Simulation summary

Compound	Space group	Case	Theory	Heat of formation [eV atom⁻¹]
YRh4Si2	P4_2/mnm	-	r2SCAN+rVV10	-0.93
BaNiBeP2	I-4m2	-	DFT-PBEsol	-0.76
sodium hexafluorophosphate	R-3m	-	DFT-r2SCAN	-2.93
Ti4In2CN	P-3m1	-	DFT-PBEsol	-0.99
KCaI3	R3c	-	r2SCAN+rVV10	-1.76
U2WRuB8	Amm2	treated as non-magnetic	DFT-r2SCAN	-0.52
Hg3PoBr4	P1	-	r2SCAN+rVV10	-0.44
Mn3GeN	I4/mcm	-	DFT-r2SCAN	-0.39
Mg2RhH6	Fm-3m	-	r2SCAN+rVV10	-0.28
RaAu	Fm-3m	-	DFT-r2SCAN	-0.71
ZnInGaSe4	I-4	-	DFT-r2SCAN	-0.76
Pd3Pb2Se2	R-3m	-	r2SCAN+rVV10	-0.46
xenon(II) chloride	I4/mmm	-	r2SCAN+D3	-0.12
copper antimony ditelluride	P6_3mc	-	DFT-HSE06	-0.13
ScNb2Al	F-43m	-	r2SCAN+rVV10	-0.11
Rb2Cu2TiS4	P4_2/mcm	-	DFT-r2SCAN	-1.24